Simulation summary

Crystal & Space group & System & Functional & Remark & Result \\
\hline
zinc telluride & - & Ge_Zn defect, using elemental reference phases for the atomic chemical potentials & r2SCAN+rVV10 with HSE06 band edges & not checked against measurements & formation energy with Fermi level in mid gap 2.13 eV; most stable charge with Fermi level in mid gap 0.00 e \\
uncovered Ru(0001) compared with a SiOCH surrogate, methylated amorphous SiO2 carrying 2.8 Si-bound CH3 and 1.4 OH per nm² & - & initial uptake of (2,4-dimethylpentadienyl)(ethylcyclopentadienyl)ruthenium after the inhibitor 3-hexyne (100 Pa; a full layer wherever it stays), precursor partial pressure 10 Pa & transition-state theory on r2SCAN+rVV10 (no better than guessing on published processes) & this method missed its lab check on sticking probabilities; first steps on ideal surfaces, not a film's selectivity; one patch of a glass that a learned potential made; the limits are for a further step that takes 1 s or no time; the slab may have a lower form; this approach missed its lab check on selectivity; uptake on Ru(0001) is rough; uptake on SiOCH may be too low & lower limit of log10 of the uptake rate on Ru(0001) over that on SiOCH (150 °C) -10.1; upper limit of log10 of the uptake rate on Ru(0001) over that on SiOCH (150 °C) -8.6 \\
pseudomorphic Rh on Cu(111) & - & - & r2SCAN+rVV10 & - & biaxial misfit strain (positive if stretched) (against its own fcc (111)) -6.0 % \\
the reaction CH3NH* → CH2NH* + H* on Rh(111) & - & - & RPBE//rev-vdW-DF2 & not checked against measurements & reaction energy (each species adsorbed separately) 0.04 eV \\
gas-phase reaction NbCl5 + HCOOH → Nb(HCOO)Cl4 + HCl & - & - & collision-limit rate theory on ωB97M-V//ωB97X-D3(BJ) & this method missed its lab check on rates; no saddle was found, and the real rate may be far lower; a second search found a slower path, over a saddle & log10 of an upper bound on the reaction probability per collision (300 °C, high-pressure limit) -0.1; log10 of an upper bound on the reaction probability per collision (400 °C, high-pressure limit) -0.1 \\
amorphous In-Ga-Zn-O (In:Ga:Zn = 1:3:6) & - & O atom (bonded to 1 Ga and 3 Zn; 3.28 Å from the defect) at an O vacancy holding one H (charge +1; as H on metal; the missing O was bonded to 1 Ga and 3 Zn; nearest metals Zn at 1.7 Å, Zn at 1.9 Å, Zn at 2.2 Å, Ga at 2.9 Å and Zn at 2.9 Å) & LAK on r2SCAN geometries & such values missed their lab check; a learned potential made the glass & quadrupole coupling C_Q of ¹⁷O -2.77 MHz \\
aluminum nitride & - & As_N defect, charge +2, spin 1, about Cs symmetry, nucleus: N with 4 Al at 1.85 to 1.91 Å, 3.13 Å from the atom with the most spin, mean of 2 alike & PBEsol on HSE06 geometries & - & isotropic ¹⁴N hyperfine coupling a 2.95 MHz; axial ¹⁴N hyperfine coupling b (A∥ = a + 2b) 2.67 MHz; quadrupole coupling eQVzz/h of ¹⁴N -0.43 MHz; net spin on the atom (in its Voronoi cell) 0.101 electrons \\
[Ga(C4H4O5)(H2O)3]+ (solvent: water) & - & octahedral, singlet, ligand bound by 1 alcohol OH and 2 carboxyl O, protonated at coordinated alcohol O; ligand, in any protonation state: L-malate & ωB97M-V/SMD//B3LYP-D4 with no outer waters & - & HOMO energy -10.439 eV; LUMO energy (may be a diffuse state) 0.367 eV; continuum solvation energy -504.3 kJ/mol; dipole moment (about the center of mass) 22.89 D \\
bare Cu(111) & - & C atom (in C6H15InN; bonded to 2 H and 2 C) of reacted (3-dimethylaminopropyl)dimethylindium (split into C6H15InN (on Cu) and CH3 (on Cu)), coverage 1.14 per nm² & r2SCAN ΔSCF on r2SCAN+rVV10 geometries & not checked against measurements; other products may be lower & core-level C 1s binding-energy shift (relative to C bonded to 2 H and 2 C in gaseous InMe2(dmp), after adding the adsorbate-free surface's work function) -0.85 eV; initial-state part of the C 1s shift (relative to C bonded to 2 H and 2 C in gaseous InMe2(dmp), after adding the adsorbate-free surface's work function) 1.27 eV; final-state (screening) part of the C 1s shift (relative to C bonded to 2 H and 2 C in gaseous InMe2(dmp), after adding the adsorbate-free surface's work function) -2.12 eV \\
Si(100)-(2×1), with one OH and one H on each dimer, and every OH on the same side of the row & - & band of the symmetric C-H stretch of CH2 bonded to C and N (the lower in wavenumber of 2 such; one mode per cell) at the reacting site after the step O-H* + Hf(NEtMe)4 → O-Hf(NEtMe)3* + HNEtMe, 1.2 nm² cell & PBEsol & the product may have lower forms & harmonic wavenumber 2851 cm-1 \\
GaAl7N8 & Cm & interstitial B, an ordered alloy & r2SCAN with HSE06 band edges & a lower state may be missing; the host's gap may be too narrow & transition level above valence band (+2/+1) 2.93 eV; transition level below conduction band (+2/+1) 2.30 eV; transition level above valence band (+1/0) 3.52 eV; transition level below conduction band (+1/0) 1.70 eV; transition level above valence band (0/-1) 4.08 eV; transition level below conduction band (0/-1) 1.15 eV \\
amorphous InGaO_x (In/Ga = 2/1) & - & O atom (bonded to 3 In and 1 Ga; 2.58 Å from the defect) at an O vacancy holding two H (charge 0; as two H on metals; the missing O was bonded to 3 In and 1 Ga; nearest metals Ga at 1.9 Å, In at 2.2 Å, In at 2.3 Å, In at 2.5 Å and In at 3.4 Å) & LAK on r2SCAN geometries & such values missed their lab check; a learned potential made the glass & quadrupole coupling C_Q of ¹⁷O -2.83 MHz \\
amorphous In-Ga-O (In:Ga = 1:1) containing one interstitial O2 molecule & - & void-adjacent site where it sits as triplet O2 in charge state 0, neither O bonded to a metal, EF at the CBM, relative to O2 gas & r²SCAN & a learned potential made the glass; not checked against measurements, and a related check on crystals missed; without dispersion; one site in one model; includes a lasting rearrangement of the glass & formation energy (charge -2) -0.60 eV \\
amorphous SiO2 with 4.1 OH/nm² & - & reaction O-[C3H9Si]* + TaCl5 → O-TaCl4* + [C3H9Si]Cl at a full inhibitor layer of (dimethylamino)trimethylsilane (bound by SiMe3(NMe2) + H* → SiC3H9* + C2H7N; 2.8 per nm²), 1.45 nm² supercell, gas pressure 10 Pa & transition-state theory on ωB97M-V//r2SCAN+rVV10 & not checked against measurements; an unconfirmed saddle; one patch of a glass that a learned potential made; the slab has a lower form; with estimated vibrations & log10 of the net rate per site in s⁻¹, ignoring competing reactions (250 °C) -6.9; log10 of the net rate per site in s⁻¹, ignoring competing reactions (400 °C) -5.0; log10 of the net rate per site in s⁻¹, ignoring competing reactions (550 °C) -3.8 \\
2H-tungsten diselenide & P63/mmc & Cl_i defect & r2SCAN+rVV10 & - & distance from the Cl atom to its nearest neighbour, Se (charge +1) 2.25 Å; distance from the Cl atom to its nearest neighbour, Se (charge -1) 2.71 Å \\
La_Hf in the TiN(001)/a-HfO2/TiN(001) stack with 5.2 excess O per nm² & - & in the a-HfO2 dielectric, 5.8 Å from the terminating plane of the electrode at interface 1, first shell of 7 O, density per area 8.6×10¹³ cm⁻² & LAK & one site in one model; includes a wider rearrangement of the stack; not checked against measurements & formation energy at the electrode's Fermi level (against double hcp La and hcp Hf) 1.89 eV \\
two-atom system of uncharged Cu and Ru in free space & - & lowest state identified, atoms colliding head-on, vs. initial relative kinetic energy & scalar-relativistic r2SCAN & not checked against measurements & distance of closest approach (at 1000 eV) 0.607 Å; distance of closest approach (at 3000 eV) 0.4337 Å \\
an O vacancy near the interface of amorphous HfO2 on amorphous In3GaZn2O8 & - & 0.1 Å into the amorphous HfO2 from interface 1, total charge +2, reaction: H in the O vacancy + H on a nearby anion → the vacancy + H2 & r2SCAN + harmonic transition-state theory & one path at one site in one model; only H's modes are counted, with one too many at the saddle; no tunnelling; not checked against measurements & kinetic isotope effect on the forward rate, hydrogen over deuterium (at 125 °C) 2.1; kinetic isotope effect on the forward rate, hydrogen over deuterium (at 400 °C) 1.5 \\
H interstitial in amorphous In-Ga-O (In:Ga = 1:5) & - & 180-atom model no. 5 & HISS & a learned potential made the glass; the activation energy is too high, to judge by measurements & long-range migration barrier from the deepest site (charge +1) 1.61 eV \\
monoclinic zirconia & - & Os_Zr defect, spin-polarized, total moment 3 μB at charge state +1 and 2 μB at charge state 0 & HSE06 & the host also self-traps holes; such energies were too low in their lab check & vertical emission energy if radiative (hole capture at charge 0) 1.92 eV; vertical photoionization energy (hole release from charge +1) 3.61 eV \\
Si40C44H60 model of a-SiC:H at 42 at% H & - & one CO molecule, at the bottleneck in one periodic cell, closest contact 1.87 Å between C of the gas and H of the glass, opening centred 1.23 Å from the nearest atom of the undisturbed structure & PBE0-D3(BJ) on r2SCAN+rVV10 geometries & not checked against measurements; the glass is a bond-switching model; for the intact gas, which may also react with the glass & barrier to permeation (highest point of the easiest path through the glass, relative to the free gas) 0.80 eV; barrier to diffusion (highest point of the easiest path through the glass, relative to the lowest site) 1.04 eV \\
reaction CF3CH2OH(g) + e⁻ → OCH2CF3⁺(g, rearranged) + H⁻(g) + e⁻ & - & parent molecule: 2,2,2-trifluoroethanol & r2SCAN-D4//ωB97X-D3(BJ) & not checked against measurements & thermochemical threshold energy at 0 K 11.54 eV \\
3C-SiC & F-43m & N migration by the vacancy mechanism, path: the lowest for long-range travel, on C's site, paired with a vacancy of C, charge +2 & PBEsol & the pair may not be bound; not checked against measurements & migration barrier 4.07 eV \\
scission of surface-bound Hf(NH)Br2 into surface-bound HfBr2 and NH on the Hf/N termination of HfN(100) & - & - & r2SCAN+rVV10//rev-vdW-DF2 & the same calculation in rev-vdW-DF2 missed its lab check; the program warned about an electronic state & activation barrier from the adsorbed reactant 2.11 eV \\